| crystal | case | theory | remark | result |
|---|---|---|---|---|
| α-quartz SiO2(10-10) with 7.6 vicinal silanols per nm² | recoil ejection of OH from the surface, kick along the outward normal to the group OH as a whole, which has 1 O-Si bond to the surface and whose O lies 0.01 Å below the highest atom, 1.31 nm² cell at 0 K, one trajectory after a recoil of 7.778 eV | r²SCAN molecular dynamics | - | force pulling the OH back (at 5.97 fs) 4.73 eV/Å; force pulling the OH back (at 13.09 fs) 4.06 eV/Å; force pulling the OH back (at 21.87 fs) 2.45 eV/Å; force pulling the OH back (at 33.87 fs) 1.11 eV/Å; force pulling the OH back (at 48.87 fs) 0.50 eV/Å; force pulling the OH back (at 66.87 fs) 0.19 eV/Å |
| amorphous HfO2 with 6.7 OH per nm² | recoil ejection of OH from the surface, kick along the outward normal to the group OH as a whole, which has 1 O-Hf bond to the surface and whose O lies 0.54 Å below the highest atom, 1.19 nm² cell at 0 K, one trajectory after a recoil of 6.675 eV | r²SCAN molecular dynamics | a learned potential made the glass | force pulling the OH back (at 6.35 fs) 2.77 eV/Å; force pulling the OH back (at 13.46 fs) 2.48 eV/Å; force pulling the OH back (at 20.19 fs) 1.92 eV/Å; force pulling the OH back (at 29.11 fs) 1.41 eV/Å; force pulling the OH back (at 39.61 fs) 1.06 eV/Å; force pulling the OH back (at 51.61 fs) 0.66 eV/Å |